Calculated properties

Sc4Ag2MgCu (space group No. 38), (1+1) SL; rMS-RPBEl; D(E) averaged from about 0.4 eV below to about 0.4 eV above EF 0.802 states/eV per atom
Ca2Cu3Ga (space group R-3m); DFT (PBEsol); D(E) averaged from about 0.4 eV below to about 0.4 eV above EF 0.497 states/eV per atom
Pt6SnPb (space group No. 225), (1+1) SL; rVV10; D(E) averaged from about 0.4 eV below to about 0.4 eV above EF 0.348 states/eV per atom
Ag2AlInSe4 (space group No. 4), (2+2) SL; SCAN+rVV10; D(E) averaged from about 0.4 eV below to about 0.4 eV above EF 0.060 states/eV per atom